First-principles data

The (110) surface plane of ScHfCN (#129) (slab: large) was studied in RPBE, where its E_ads(H) from RPBE equals -0.52 eV. Within r2SCAN+rVV10, KMo₃Se₃ (#176) is found to have a volume of 22.6 Å3/atom. Within DFT (r2SCAN), Zr7Tl2C6 (R-3m) is found to have a volume of 15.3 Å3/atom. BaSiP₂ (#15) was studied in hybrid DFT (HSE06), where its computed minimum vertical gap between the valence and conduction bands equals 1.45 eV and its computed E_g (with SOC) equals 1.44 eV. Within DFT (r2SCAN), CoPtP (#62) is found to have a total magnetic moment per atom of 0.00 μB per atom. Within DFT (r2SCAN), GeV₂O₅ (#63) is found to have a highest magnetic moment on any atom of 1.43 μB, a μ_0M_s of 0.00 T and an E(lowest non-FM order) − E(FM) of -48 meV per magnetic atom. Within r2SCAN+rVV10, the (101̄0) surface plane of phase II CsNO₃ is found to have a surface energy γ of 0.27 J/m². Within DFT (r2SCAN), NaY₁₁Zr₃TcO₂₄ (#1) (remark: the magnetic order is undecided) is found to have a total magnetic moment per atom of 0.12 μB per atom. Within DFT (r2SCAN), CsTi2Ir8Sb2 (P4/mmm) is found to have a volume of 19.2 Å3/atom. Tl2WO4 (I4/mmm) was studied in DFT (r2SCAN), where its total magnetic moment per atom equals 0.00 μB per atom. Within r2SCANh, Cu₁₂Cd₆Sb₂Si₅Te₁₁S₁₂ (#1) is found to have a crystallographic density D_x of 5.30 g/cm3 and a formation energy ΔE_cp relative to the most competing phases of 99 meV/atom. AgMo3O10 (Pnna) was studied in r2SCAN+U, where its formation energy from the elements equals -1.58 eV per atom. ScTi₂N₃ (#12) was studied in DFT (r2SCAN), where its crystallographic density D_x equals 5.05 g/cm3, its formation energy ΔE_cp relative to the most competing phases equals 8 meV/atom, its cohesive energy equals 6.64 eV per atom and its total density of states (TDOS) at E_F equals 0.36 per eV per atom. ReGe₂ (#62) was studied in DFT (r2SCAN), where its total magnetic moment per atom equals 0.00 μB per atom. LiCu₃MgSi₂S₇ (#9) was studied in DFT (r2SCAN), where its formation energy from the elements equals -0.83 eV per atom. Within DFT (r2SCAN), Sc₄TiGe₃ (#162) is found to have a total magnetic moment per atom of 0.00 μB per atom.